* β-Si3N4(0001) with 6.0 NH2 and 6.0 NH per nm², band of the antisymmetric Si-N stretch of NH bonded to two Si (2 modes per cell) at the reacting site after the step N-H* + HfI4 → N-HfI3* + HI, 1.5 nm² cell: r2SCAN+rVV10 (remark: the product may have lower forms) mean length of the stretching bonds 1.708 Å, Cartesian force constant between the bond's two atoms (along the bond) 20.4 eV/Å², share of the named motion in the band 78 %
* α-cristobalite SiO2(101) with 4.9 single silanols per nm², band of the O-H stretch of weakly hydrogen-bonded OH bonded to Si (the 2nd highest in wavenumber of 3 such; 2 modes per cell) at the reacting site after the step O-H* + HfCp2Cl2 → O-Hf(C5H5)2Cl* + HCl, 1.6 nm² cell: GGA-PBEsol (remark: the product may have lower forms) mean length of the stretching bonds 0.980 Å
* hydroxyl-covered (0001) face of alpha-Al<sub>2</sub>O<sub>3</sub> with 15.3 bridged OH groups/nm², band of the symmetric C-H stretch of CH3 bonded to Si (3 modes per cell) at the reacting site before the step O-SiMe3* + Al2Me6 → O-Al2Me5* + SiMe4 (earlier: SiMe3(NMe2) binds at O-H and loses NMe2 as HNMe2), supercell cross-section 1.4 nm²: rev-vdW-DF2 mean length of the stretching bonds 1.104 Å